DFT results

hydroxylated α-cristobalite SiO$_{2}$(101) (single silanols, 4.9 OH/nm²), O atom (in C6H20HfN3O3Zr; bonded to H, Zr and Hf) of the adsorbed product of the step Zr-O-H* + Hf(NMe2)4 → Zr-O-Hf(NMe2)3* + HNMe2 (earlier: ZrCl4 binds at O-H and loses Cl as HCl, then H2O replaces the grafted group's Cl with OH, releasing HCl (three times)), coverage 0.61 × 10¹⁴ cm⁻² | HSE06 ΔSCF on r²SCAN+rVV10 geometries (remark: its lab check passed, but had no case like this; the product may have lower forms) | O 1s XPS binding energy referred to the vacuum level of the surface before adsorption and calibrated to a single measured peak: 537.69 eV | O 1s core-level shift with respect to the substrate line: -0.26 eV
aminated (001) surface of monoclinic HfO$_{2}$ with 3.8 bridging NH$_{2}$ and 3.8 bridging OH groups per nm², O atom (in ClMoO2; bonded to Mo) of the adsorbed product of the step N-H* + MoO2Cl2 → N-MoO2Cl* + HCl, coverage 0.95 × 10¹⁴ cm⁻² | PBEsol ΔSCF on r²SCAN+rVV10 geometries (remark: its lab check passed, but had no case like this; the surface is metastable, as it has a lower form; the product may have lower forms) | O 1s XPS binding energy referred to the vacuum level of the surface before adsorption and calibrated to a single measured peak: 535.19 eV | O 1s core-level shift with respect to the substrate line: 0.38 eV
bare rutile TiO2(110), surface O atom (bonded to 3 Ti, and to Hf of the adsorbate; 1.1 Å below the adsorbate-free surface's top heavy atom) beside the adsorbed product of the step Hf(NMe2)4 → Hf(NMe2)3* + NMe2*, coverage 0.87 per nm² | r²SCAN ΔSCF on r²SCAN+rVV10 geometries (remark: its lab check passed, but had no case like this; the product may have lower forms) | O 1s XPS binding energy referred to the vacuum level of the surface before adsorption and calibrated to a single measured peak: 536.29 eV | O 1s core-level shift with respect to the substrate line: 0.23 eV | initial-state contribution to the O 1s core-level shift relative to the substrate peak: 0.07 eV | core-hole screening contribution to the O 1s BE shift relative to the substrate signal: 0.16 eV
pristine am-InGaZnO$_{4}$ surface, O atom (bonded to Mo) of intact adsorbed MoO2Cl2, coverage 0.86 × 10¹⁴ cm⁻² | HSE06 ΔSCF on r²SCAN+rVV10 geometries (remark: its lab check passed, but had no case like this; one small patch, and a learned potential made the glass; partly dissociated, with a bond stretched by over 18%; at best metastable, as a reacted form is lower; less sure, as electrons probably drifted into a level that the hole pulls down) | O 1s XPS binding energy referred to the vacuum level of the surface before adsorption and calibrated to a single measured peak: 537.45 eV | O 1s core-level shift with respect to the substrate line: 1.41 eV
non-crystalline Al$_{2}$O$_{3}$ carrying 7.2 OH per nm² of surface, O atom (bonded to H and C; donating an H bond to O) of intact adsorbed EtCOOH, coverage 0.90 × 10¹⁴ cm⁻² | r²SCAN ΔSCF on r²SCAN+rVV10 geometries (remark: one small patch, and a learned potential made the glass; the surface is metastable, as it has a lower form) | O 1s XPS binding energy referred to the vacuum level of the surface before adsorption and calibrated to a single measured peak: 539.06 eV | O 1s core-level shift with respect to the substrate line: 3.03 eV | initial-state contribution to the O 1s core-level shift relative to the substrate peak: 2.29 eV | core-hole screening contribution to the O 1s BE shift relative to the substrate signal: 0.74 eV
Si(111), with one H on each top Si atom, O atom (in C2H5O2; bonded to H and C) of reacted acetic acid (turned into C2H5O2 (with H from the slab, on Si)), coverage 0.87 per nm² | r²SCAN ΔSCF on r²SCAN+rVV10 geometries (remark: other products may be lower) | O 1s XPS binding energy referred to the vacuum level of the surface before adsorption and calibrated to a single measured peak: 537.73 eV
adsorbate-free Ir(111), O atom (in O3Ru; bonded to Ru) of reacted RuO4 (split into O3Ru (on Ir) and O (on Ir)), coverage 0.98 × 10¹⁴ cm⁻² | PBEsol ΔSCF on r²SCAN+rVV10 geometries (remark: its lab check passed, but had no case like this; other products may be lower) | O 1s binding energy (referenced to the Fermi level, calibrated to one measured line): 529.57 eV
amorphous ZrO$_{2}$ film with TiN(001) top and bottom electrodes, O atom (bonded to 3 Zr at 2.06 to 2.11 Å; 4.2 Å into the amorphous ZrO2 from the electrode's outer plane) in a stack | PBEsol ΔSCF on r²SCAN geometries (remark: atoms' shifts narrowly missed their lab check; one small model of the interface; the stack has a lower, rebuilt form; the oxide's binding energies are probably too high) | O 1s binding energy relative to the Fermi level, calibrated to one measured line: 531.14 eV
adsorbate-free Ru(0001), O atom (in ClMoO2; bonded to Mo, and to Ru of the surface; one of 2 alike) of the adsorbed product of the step MoO2Cl2 → MoO2Cl* + Cl*, coverage 0.99 × 10¹⁴ cm⁻² | r²SCAN ΔSCF on r²SCAN+rVV10 geometries (remark: its lab check passed, but had no case like this; the product may have lower forms) | O 1s binding energy (referenced to the Fermi level, calibrated to one measured line): 529.96 eV
Mo(110)-(2×1)-O (θ = 1/2, 3-fold hollow sites), O atom (bonded to C, and to 2 Mo of the surface) of intact adsorbed RuCpEt(CO)2, coverage 0.89 × 10¹⁴ cm⁻² | PBEsol ΔSCF on r²SCAN+rVV10 geometries (remark: its lab check passed, but had no case like this) | O 1s binding energy (referenced to the Fermi level, calibrated to one measured line): 531.83 eV
hydroxylated ($\bar{1}$11) face of monoclinic-phase ZrO$_{2}$ bearing 4.5 bridging OH groups per square nanometer, surface O atom (bonded to Zr, and to Zr of the adsorbate; 0.6 Å above the adsorbate-free surface's top heavy atom) beside the adsorbed product of the step (O)2Zr(NMe2)2* + H2O → (O)2Zr(NMe2)(OH)* + HNMe2 (earlier: Zr(NMe2)4 binds at O-H and loses NMe2 as HNMe2, then the grafted group loses NMe2 as HNMe2 to another O-H), coverage 0.75 × 10¹⁴ cm⁻² | r²SCAN ΔSCF on r²SCAN+rVV10 geometries (remark: its lab check passed, but had no case like this; the product may have lower forms) | O 1s XPS binding energy referred to the vacuum level of the surface before adsorption and calibrated to a single measured peak: 533.82 eV | O 1s core-level shift with respect to the substrate line: -0.84 eV | initial-state contribution to the O 1s core-level shift relative to the substrate peak: -0.94 eV | core-hole screening contribution to the O 1s BE shift relative to the substrate signal: 0.10 eV